Computed values

## supported 2-atom Rh cluster on adsorbate-free C54-TiSi2(001), lowest form found, including any reaction with the surface
r2SCAN+rVV10 results
remark: may include a change of the surface itself; it reacts with the surface, and a lower structure may well be missing; the thin slab distorts; the surface is metastable, as it has a lower form
shortest Rh-Rh bond length in the cluster: 2.72 angstrom
cluster net charge from Bader analysis: -3.04 e
E_adh, frozen free-cluster reference (positive = bound): 13.55 eV